First-principles data

1. (2×1) Si(100) with H on every dimer atom, one each, etch step (*Si)SiI3 + I(g) → *Si• + SiI4(g) (I• breaking the last Si-Si back bond; once the site has reacted with 2 HI), A = 1.18 nm² per surface cell: RPBE//r2SCAN+rVV10 (remark: r2SCAN+rVV10 missed its lab check on barriers; a barrierless path may exist; a lower path may exist; its electronic state is in doubt; other bonds change too; semilocal DFT tends to lower or remove radicals' barriers) forward activation barrier starting from the adsorbed reactant 1.06 eV, backward barrier from the adsorbed product state 2.83 eV
2. otherwise clean Si$_{0.5}$Ge$_{0.5}$(001)-(2×1), reaction H* + H* → H2(g) (recombinative desorption) at the two atoms of one dimer (Si-H and Si-H), lateral cell area of 2.46 nm²: HSE06-D3(BJ)//r2SCAN+rVV10 (remark: r2SCAN+rVV10 missed its lab check on barriers; one random arrangement of the alloy) energy barrier 2.42 eV, backward barrier from the adsorbed products 0.55 eV
3. amorphous SiO2 with 4.1 OH per nm², etch step (*O)3Si(OH) + H3PO4(g) → (*O)2Si(OH)(OPO(OH)2) + *OH (H3PO4 breaking the Si-O back bond), at the Si that starts bonded to O at 1.59, O at 1.62, O at 1.64 and O at 1.65 Å, whose 1.65 Å bond breaks, 1.45 nm² cell: HSE06-D3(BJ)//r2SCAN+rVV10 with a CCSD(T) cluster correction (remark: r2SCAN+rVV10 missed its lab check on barriers; a higher saddle may lie on the way; one patch of a glass that a learned potential made; one site of one small amorphous model; the surface is metastable, as it has a lower form) E(TS) − E(adsorbed reactants) 1.18 eV, energy of the transition state with respect to the infinitely separated reactants -0.25 eV, back-reaction barrier 1.06 eV
4. amorphous Si3N4 with 4.3 NH2 and 4.3 NH per nm², carrying the product of Mo(CO)6 → Mo(CO)5* + CO, reaction Mo(CO)5* + H2 → Mo(CO)5(H2) (which leaves the surface), slab cell with a surface area of 1.16 nm²: ωB97M-V//r2SCAN+rVV10 (remark: not checked against measurements; its edge-sharing tetrahedra may be unusually reactive; one patch of a glass that a learned potential made; the slab has a lower form) E$_{TS}$ − E$_{IS}$, with the adsorbed state as initial state (IS) 0.99 eV, energy of the transition state with respect to the separated reactants 0.88 eV, reaction energy before product desorption, relative to the separated reactants 0.40 eV, ΔE, separated reactants → separated products 1.07 eV, byproduct desorption energy, E$_{des}$ 0.67 eV
5. amorphous Ta$_{2}$O$_{5}$ with 4.7×10¹⁴ OH/cm², reaction Hf(OtBu)4 → Hf(OtBu)3* + OtBu* (Hf(OtBu)4 = tetrakis(tert-butoxo)hafnium), slab cell with a surface area of 1.27 nm²: optB88-vdW//r2SCAN+rVV10 (remark: r2SCAN+rVV10 missed its lab check on barriers; crowded by its periodic images; one patch of a glass that a learned potential made; the slab has a lower form) E$_{TS}$ − E$_{IS}$, with the adsorbed state as initial state (IS) 0.70 eV, energy of the transition state with respect to the separated reactants -1.97 eV
6. clean (100)-oriented TiN surface, reaction Hacac → acac* + H* (by O-H scission, with the H going to the surface's N; Hacac = acetylacetone (enol)), slab cell with a surface area of 1.16 nm²: optB88-vdW//r2SCAN+rVV10 (remark: r2SCAN+rVV10 missed its lab check on barriers; a structure isn't fully relaxed) E$_{TS}$ − E$_{IS}$, with the adsorbed state as initial state (IS) 0.86 eV, energy of the transition state with respect to the separated reactants -1.09 eV
7. bare Mo(110), reaction Ta(NtBu)(NMe2)3 → C10H26N4Ta* + H* (by C-H scission; Ta(NtBu)(NMe2)3 = (tert-butylimido)tris(dimethylamido)tantalum), 1.12 nm² cell: optB88-vdW//r2SCAN+rVV10 (remark: r2SCAN+rVV10 missed its lab check on barriers; crowded by its periodic images) E$_{TS}$ − E$_{IS}$, with the adsorbed state as initial state (IS) 0.85 eV, energy of the transition state with respect to the separated reactants -2.85 eV
8. amorphous TiO$_{2}$ with 4.1×10¹⁴ OH/cm², reaction C6H11* + H2 → C6H12 + H* at a full inhibitor layer of 3-hexyne (bound by hexyne + H* → C6H11*; 2.7 per nm²), slab cell with a surface area of 1.46 nm²: HSE06-D3(BJ)//r2SCAN+rVV10 (remark: r2SCAN+rVV10 missed its lab check on layers' densities and losses; one patch of a glass that a learned potential made) E$_{TS}$ − E$_{IS}$, with the adsorbed state as initial state (IS) 3.21 eV, energy of the transition state with respect to the separated reactants 3.12 eV, reaction energy before product desorption, relative to the separated reactants -0.86 eV, ΔE, separated reactants → separated products -0.19 eV, byproduct desorption energy, E$_{des}$ 0.67 eV
9. amorphous HfO$_{2}$ with 6.7×10¹⁴ OH/cm², reaction O-H* + WCl5 → O-WCl4* + HCl, slab cell with a surface area of 1.19 nm²: optB88-vdW//r2SCAN+rVV10 (remark: r2SCAN+rVV10 missed its lab check on barriers; a higher saddle may lie on the way; includes a rearrangement of the surface; one patch of a glass that a learned potential made; other bonds change too; the saddle may be that of another motion) E$_{TS}$ − E$_{IS}$, with the adsorbed state as initial state (IS) 0.81 eV